Computed values

Formula	System	Theory	Remark	⟨d_NN⟩ around Si [Å]	Distance from Si to its closest neighboring atom [Å]	Largest first-shell Si–neighbor separation [Å]	off-centre displacement of silicon [Å]	⟨d_NN⟩ of the replaced atom in the pure host [Å]
Si-substituted Zn2SnO4 (P4122) (6.25% Sn-site substitution, [Si] = 7.7×10²⁰ cm⁻³)	periodic array of neutral dopants, at the undoped r2SCAN lattice, site symmetry 2	DFT-r2SCAN	not checked against measurements	1.842	1.784	1.896	0.03	2.076